Simulation summary

Calculations on a surface In atom (bonded to 5 O; 1.5 Å below the adsorbate-free surface's top heavy atom) beside the adsorbed product of the step O-H* + Hf(NEtMe)4 → O-Hf(NEtMe)3* + HNEtMe on hydroxylated (111) surface of bixbyite-type In2O3 with a bridging OH coverage of 3.4 nm⁻² (at a coverage of 0.56/nm²) with PBEsol ΔSCF on r2SCAN+rVV10 geometries (remark: its lab check passed, but had no case like this; its calibration, in a metal, may not carry over; the product may have lower forms; less sure, as electrons probably drifted into a level that the hole pulls down) yield an In 3d5/2 BE (vs. E_vac of the adsorbate-free surface, one-point calibration to experiment) of 448.55 eV. With HSE06 on r2SCAN geometries, we obtain for the (0001) ESF in gallium(III) nitride (GaN) in P63mc (periodic images 54 Å apart) a computed E_g without the fault of 3.214 eV. With a collision-limit estimate on PBE0-D3(BJ), we obtain for the gas-phase reaction B(NH2)(NMe2)2 → B(NH2)(NMe2) + NMe2 (remark: not checked against measurements) an upper-limit estimate of log10(k_∞ / s⁻¹) at T = 200 °C of -27.7, an upper-limit estimate of log10(k_∞ / s⁻¹) at T = 300 °C of -19.4 and an upper-limit estimate of log10(k_∞ / s⁻¹) at T = 400 °C of -13.5. Calculations on an N atom (bonded to 3 Si at 1.73 to 1.76 Å; 3.7 Å from the defect's centre; 0.3 Å into the amorphous SiO2 from the interface) at a regular Si-Si bond with added 2 F (charge 0; 1.3 Å into the Si from the interface) in a stack of nitrided SiO2/Si(001) with HSE (remark: one small model of the interface) yield a ground-state IAO charge of N of -1.12 e. With scalar-relativistic r2SCAN, we obtain for an isolated pair of neutral Ti and Nb atoms (lowest electronic state found, spin-unrestricted) (remark: spin-contaminated, so the true ground state's may differ) an excess of α over β electrons at an interatomic distance of 1.6 Å of 1. With PBE0-D3(BJ)//ωB97X-D3(BJ), we obtain for the gas-phase dissociation SCl2 → SCl + Cl (remark: not checked against measurements) a ΔE_diss(0 K) of 2.60 eV. With rev-vdW-DF2, we obtain for the reaction Ru(dmbd)(CO)3* → Ru(dmbd)(CO)2* + CO* on Ru(0001) precovered with 7.5 H per nm² (1.59 nm² cell, dmbd: 2,3-dimethylbutadiene) (remark: this method missed its lab check on clean surfaces' barriers) a saddle-point energy with respect to the gaseous reactant of -3.26 eV and a ΔΔE_TS (covered − clean, each vs. gas phase) of 0.31 eV. Calculations on an epitaxial two-monolayer Ta film constrained to the in-plane lattice of its W(110) substrate with GGA-PBEsol (remark: the added element's arrangement is assumed) yield a WF of 5.04 eV.